{"compound": "Bi8Ca3Ni4", "space_group": "Pbam", "method": "PBE", "largest single-site spin moment (m_max) [Bohr magnetons]": 0.000}
{"compound": "ordered AlSb0.25As0.75", "space_group": "P-43m", "method": "PBE", "B0 [GPa]": 62}
{"compound": "strontium zirconate (SrZrO3)", "space_group": "Amm2", "method": "PBE", "relative energy vs. the Pm-3m polymorph [meV atom⁻¹]": -2.86}
{"compound": "ordered HfS1.75Se0.25", "space_group": "P3m1", "method": "r2SCAN+rVV10", "heat of formation [eV per atom]": -1.8}
{"compound": "BaAg2GeS4", "space_group": "I-42m", "method": "LAK", "electron effective mass [m0]": 0.25}
{"compound": "Ce2O6Sn", "space_group": "P-3m1", "method": "PBEsol", "crystal density [g/cm³]": 7.322, "a-axis lattice constant [Å]": 3.750}
{"compound": "WMoSe4", "system": "sheet", "method": "HSE06@PBE", "calculated bandgap [eV]": 2.0}
{"compound": "MoReS4", "space_group": "P-6m2", "method": "r²SCAN", "electronic density of states near the Fermi level (within about 0.2 eV) [states/eV per atom]": 0.398, "spin polarization around the Fermi energy [%]": 60.63, "largest single-site spin moment (m_max) [Bohr magnetons]": 0.754}
{"compound": "InAlNSb", "space_group": "P3m1", "method": "SevenNet-l3i5 (machine-learned potential)", "volume [Å³/atom]": 22}
{"compound": "ordered In0.375Ga0.625Te0.375Se0.625", "space_group": "P3m1", "system": "-3% biaxial strain in the (0001) plane", "method": "PBE+D3(BJ)", "energy relative to the unstrained structure [meV atom⁻¹]": 14.76, "mean in-plane normal stress in the tension-positive convention [GPa]": -2.877}
{"compound": "AsBi3Ca2Mg4", "space_group": "Cm", "system": "+1.2% uniaxial strain along [001]", "method": "PBE", "direction-averaged hole mass mh (harmonic mean) [m0]": 0.102, "energy relative to the unstrained structure [meV atom⁻¹]": 0.764, "applied uniaxial stress (σ > 0 for tension) [GPa]": 0.722}
{"compound": "ScSe2Tl", "space_group": "R-3m", "system": "-3.6% uniaxial strain along [0001]", "method": "PBE", "energy relative to the unstrained structure [meV atom⁻¹]": 7.259, "applied uniaxial stress (σ > 0 for tension) [GPa]": -2.377}
{"compound": "AlIn5N3Sb3", "space_group": "Pm", "method": "PET-OMAD-S (machine-learned potential)", "volume [Å³/atom]": 23}
{"compound": "yttrium niobate (YNbO4)", "space_group": "P-4m2", "system": "at 8 GPa", "method": "r²SCAN", "direction-averaged hole mass mh (harmonic mean) [m0]": 1.282}
{"compound": "ordered ZrS0.25Se1.5Te0.25", "space_group": "Pm", "method": "PBE+D3(BJ)", "heat of formation [eV per atom]": -1.2}
{"compound": "half-Heusler PtSnTh", "method": "SevenNet-l3i5 (machine-learned potential)", "volume [Å³/atom]": 26}